First-principles data

Compound	Space group	Case	Functional	Remark	Result
Sr₂RuZnO₆	C2/m, monoclinic	Hg_{Zn} center, 1 out of 4	r2SCAN	-	length of lattice vector a 9.686 Å; unit-cell parameter b 5.597 Å; c 5.696 Å; average of the 6 shortest interatomic distances from the doping site 2.220 Å; volumetric strain based on volume per atom 3.046 %
AuCu₆Sn₅	P6̄m2, hexagonal	neutral v_{Cu} center (site 3 of 3), 36 atoms per supercell, pure elements as reference	HSE06	doubtful: it includes the strain energy of another functional's geometry	E_form 0.14 eV
Sr₂PrSbO₆	P2₁/c, monoclinic	Rb_{Sr} center, with 25% rubidium	PBEsol+SOC	doubtful	total magnetic moment per cell 2.892 μ_B; maximum spin magnetic moment on a single atom 1.429 μ_B; largest absolute orbital contribution to an atom's magnetic moment 1.069 μ_B
In₂Ga₂Al₃N₇	R3m, rhombohedral	Si_{Al} center (site 2 of 3), with 16.7% silicon	r2SCAN	-	length of lattice vector a 3.231 Å; c 56.06 Å; average of the 4 shortest interatomic distances from the doping site 1.876 Å; volumetric strain based on volume per atom -0.315 %
ordered InP₀.₅As₀.₂₅Sb₀.₂₅	P4̄m2, tetragonal	neutral P_{Sb} center, 32 atoms per supercell, pure elements as reference	optB88-vdW	doubtful: it includes the strain energy of another functional's geometry	E_form -0.57 eV
Y₆BiSe₅	C2/m, monoclinic	neutral Bᵢ center, simulation box of 36 atoms	HSE06	-	mean density of states in a window of roughly ±0.4 eV centred on E_F 0.352 states/eV per atom
FeRh₃Al₂	P4/mmm, tetragonal	-	PBEsol	-	calculated energy gap 0.00 eV
InAl₂AsSb₂	Imm2, orthorhombic	-	HSE06	-	calculated lowest direct band-gap energy E_dir 1.470 eV
ordered Hf₀.₅Ti₀.₅VN₂ (112̄0)	R3m, rhombohedral	film thickness 4.5 Å	PBEsol	-	workfunction 3.61 eV
ordered PtS₁.₂₅Te₀.₇₅	Pm, monoclinic	nanosheet, thickness 1 layer	r2SCAN+D3(BJ)-ATM+SOC	doubtful: it includes the strain energy of another functional's geometry	heat of formation -0.39 eV/atom
GaAl3PSb3	R3m	(11-20) surface, 8.5 Å film	LDA	-	calculated energy gap 0.90 eV
Tl₂InN₃O₆	C2, monoclinic	-	rSCAN	-	average electron effective mass 1.06 m_0
LaRh2P2	I4/mmm	neutral Rh vacancy (5-fold site), 30-atom cell	r2SCAN	-	average outward displacement of the defect's nearest neighbors 0.055 Å; max. displacement of host atoms 0.103 Å
Fe₂GeO₅	Cmcm, orthorhombic	-	PBEsol	-	mean density of states in a window of roughly ±0.4 eV centred on E_F 0.550 states/eV per atom; spin polarization near E_F -34.74 %; G_VRH 64.72 GPa; Young's modulus (Voigt–Reuss–Hill average) 166.9 GPa; maximum spin magnetic moment on a single atom 3.162 μ_B; Poisson's ratio (Hill) 0.289
Mg₃Y₃CuSi₂	P6̄2m, hexagonal	-	SOGGA	doubtful: it includes the strain energy of another functional's geometry	heat of formation -0.55 eV/atom
Pb3Sn2SeTe4	I4/mmm	-	optB88-vdW	doubtful: it includes the strain energy of another functional's geometry	heat of formation -0.43 eV/atom
Nb₂W₅C₂N₅	P6̄m2, hexagonal	Zr_{W} center (site 1 of 3), with 6.67% zirconium	HSE06	-	mean density of states in a window of roughly ±0.4 eV centred on E_F 0.228 states/eV per atom
Hf₂Ge	P6̄2m, hexagonal	Zr_{Hf} center (11-fold site), 1 out of 18	vdW-DF-cx	-	mean density of states in a window of roughly ±0.4 eV centred on E_F 0.549 states/eV per atom
Sc₃InAl₂N₆	C2/m, monoclinic	neutral v_{Sc} center (site 2 of 2), simulation box of 36 atoms	DD-RSH-CAM	-	calculated width of the largest electronic gap close to E_F 1.413 eV; calculated HOMO-LUMO gap 0.000 eV; total magnetic moment per cell 3 μ_B; maximum spin magnetic moment on a single atom 0.593 μ_B
H4MnPO5F	P-1	neutral H vacancy (site 2 of 4), 24-atom cell, from the pure elements	rVV10	-	E_form 0.85 eV
CdRhF₆	R3̄, rhombohedral	neutral Oᵢ center, simulation box of 32 atoms	HSE06	doubtful	calculated width of the largest electronic gap close to E_F 2.204 eV
chalcopyrite zinc germanium arsenide	I4̄2d, tetragonal	Na_{Zn} center, 1 out of 8	WC	doubtful: it includes the strain energy of another functional's geometry	energy of substitution 1.23 eV
Ca₃Pd₂Au	P4/mmm, tetragonal	-	SCAN+rVV10	doubtful: it includes the strain energy of another functional's geometry	heat of formation -0.77 eV/atom
RuO2	P42/mnm	-	SOGGA	-	mean density of states in a window of roughly ±0.4 eV centred on E_F 0.681 states/eV per atom